DFT results

We ran r2SCAN+rVV10 on monoclinic PmTmCl3 [C2/m] and found that its cell volume per atom is 25.9 Å³ per atom.
We ran r2SCAN+rVV10 on monoclinic Pb3SbCl3 [P21/m] and found that its mean net atomic charge of Pb from Bader analysis is 0.97 e, its mean net atomic charge of Sb from Bader analysis is -0.77 e and its mean net atomic charge of Cl from Bader analysis is -0.71 e.
We ran DFT (r2SCAN) on orthorhombic MgAuZn2 [Pmmn] and found that its electric field gradient Vzz at Mg is 0.66 ×10²¹ V/m², its electric field gradient asymmetry η at the magnesium nucleus is 0.26, its absolute value of the nuclear quadrupole coupling constant of magnesium is 3.16 MHz, its maximum magnesium nuclear quadrupole resonance (NQR) frequency is 0.937 MHz, its electric field gradient Vzz at Zn is 1.05 ×10²¹ V/m² and its electric field gradient asymmetry η at the zinc nucleus is 0.99.
When tetragonal CaYAuGa [P4mm] is calculated with DFT (r2SCAN), the theoretical SOC-corrected band gap is 0.00 eV.
When triclinic C15H8Co2MoO8 [P-1] is calculated with r2SCAN+rVV10, the distance to the convex hull is 350 meV atom⁻¹, the cohesive energy (E_coh) is 5.46 eV per atom and the density ρ is 2.21 g cm⁻³.
We ran DFT (r2SCAN) on tetragonal LaAu2Ge2 [I4/mmm] and found that its abs. cross section per particle volume (small sphere in water, 400–700 nm) is 14 μm²/μm³ and its abs. cross section per particle volume (small sphere in water, 700–1350 nm) is 6.3 μm²/μm³.
We ran r2SCAN+rVV10 on RbAgRuCl6 [C2] and found that its average electron effective mass is 3.90 m_0.
We ran hybrid DFT (HSE06) on trigonal K2PtC2 [P-3m1] and found that its theoretical Eg^dir is 1.66 eV, its theoretical SOC-corrected band gap is 1.31 eV and its theoretical direct band gap with SOC is 1.35 eV.
When tetragonal SrCo2P4 [I4/mmm] is calculated with DFT (r2SCAN), the magnetic moment on the cobalt atom is 0.39 μB.
When orthorhombic K2LiCaI5 [Cmc21] is calculated with r2SCAN+rVV10, the avg. Bader vol. (K) is 23.0 Å^3, the avg. Bader vol. (Li) is 4.1 Å^3, the avg. Bader vol. (Ca) is 14.7 Å^3 and the avg. Bader vol. (I) is 55.0 Å^3.
We ran DFT (r2SCAN) on orthorhombic Ti3PdPt2ZnIn2 [Amm2] and found that its distance between the nearest palladium and zinc atoms is 2.56 Å, its distance between the nearest platinum and zinc atoms is 2.65 Å, its distance between the nearest palladium and indium atoms is 2.70 Å, its distance between the nearest titanium and palladium atoms is 2.74 Å and its distance between the nearest titanium and platinum atoms is 2.75 Å.
We ran DFT (r2SCAN) on orthorhombic RbPbPdF6 [Imma] and found that its avg. Bader vol. (Rb) is 28.0 Å^3, its avg. Bader vol. (Pb) is 21.4 Å^3, its avg. Bader vol. (Pd) is 12.4 Å^3 and its avg. Bader vol. (F) is 15.9 Å^3.
We ran DFT (r2SCAN) on tetragonal SrRhPtGa2 [I-4m2] and found that its L* is 81, its CIELAB a* (+ red, − green) is -2, its yellowness (b*) is 9 and its colour coordinate C* (CIELAB) is 9.
When MgHgSe2 [P3m1] is calculated with r2SCAN+rVV10, the electron mass m* in the basal (ab) plane is 0.083 m_0 and the me* along c is 0.13 m_0.
We ran DFT (r2SCAN) on Pd7AuGa2 [I4/mmm] and found that its average interband dielectric loss factor ε″ over the 800–2500 nm band is 30.
We ran DFT (r2SCAN) on tetragonal CaScZn2 [P4/mmm] and found that its bare intraband plasma frequency ħω_p is 4.50 eV, its unscreened plasma energy (minimum over polarisation directions) is 3.91 eV, its position of the lowest plasmon resonance is 12.58 eV, its absorptance averaged over the solar spectrum in the opaque limit is 43 %, its fraction of daylight transmitted by a 10-nm-thick film is 33 % and its bandwidth of hyperbolic dispersion is 0.00 eV.
We ran DFT (r2SCAN) on tetragonal La2Pt6GaB [I4mm] and found that its L* is 79, its CIELAB a* (+ red, − green) is 2, its yellowness (b*) is 2 and its colour coordinate C* (CIELAB) is 2.
When monoclinic RbLiCoI4 [P21/m] is calculated with r2SCAN+U+rVV10, the electric field gradient Vzz at Rb is -1.13 ×10²¹ V/m², the electric field gradient asymmetry η at the rubidium nucleus is 0.69, the absolute value of the nuclear quadrupole coupling constant of rubidium is 3.66 MHz, the maximum rubidium nuclear quadrupole resonance (NQR) frequency is 1.97 MHz, the electric field gradient Vzz at Li is 0.031 ×10²¹ V/m² and the electric field gradient asymmetry η at the lithium nucleus is 0.97.
When tetragonal Hf2NbIn [P4/mmm] is calculated with DFT (r2SCAN) (remark: metallic, and in good metals electrons carry most of the heat), the κe at 300 K (Wiedemann–Franz, PBEsol) is 19 W/m-K, the Pugh's ductility index (B/G) is 2.34, the speed of sound (longitudinal) is 4.01 km/s, the transverse sound velocity is 2.09 km/s, the Debye sound velocity vD is 2.34 km/s, the Debye characteristic temperature is 253 K and the κL,min is 0.60 W/m-K.
We ran r2SCAN+rVV10 on monoclinic KBN2H6 [P21] and found that its b-axis hole mass mh,b is 4.9 m_0, its mh* (2° from a) is 5.6 m_0 and its hole effective mass at 2° from the normal to the ab plane is 9.9 m_0.
When orthorhombic tantalum(IV) oxide [Pbca] is calculated with DFT (r2SCAN), the avg. Bader vol. (Ta) is 10.2 Å^3 and the avg. Bader vol. (O) is 12.3 Å^3.
When orthorhombic AgHgSF [Pmma] is calculated with DFT (r2SCAN), the electric field gradient Vzz at Ag is -8.99 ×10²¹ V/m², the electric field gradient asymmetry η at the silver nucleus is 0.20, the electric field gradient Vzz at S is -8.92 ×10²¹ V/m², the electric field gradient asymmetry η at the sulfur nucleus is 0.30, the absolute value of the nuclear quadrupole coupling constant of sulfur is 15.0 MHz and the maximum sulfur nuclear quadrupole resonance (NQR) frequency is 7.60 MHz.
We ran DFT (r2SCAN) on orthorhombic CaNiIn4 [Pmma] and found that its Im ε_inter at ħω = 0.5 eV is 39, its Im ε_inter at ħω = 0.75 eV is 35, its Im ε_inter at ħω = 1 eV is 36, its Im ε_inter at ħω = 1.25 eV is 52, its Im ε_inter at ħω = 1.5 eV is 53 and its Im ε_inter at ħω = 2 eV is 27.
When AcAl2AmO6 [P42/ncm] is calculated with hybrid DFT (HSE06), the theoretical Eg^dir is 2.80 eV.